Calculated properties

Calculations on Ir2NiV3 (space group C2/m) with SG4 (remark: doubtful: it includes the strain energy of another functional's geometry) yield an energy of mixing from VIr and VNi in the P4/mmm structure of -28.70 meV/atom.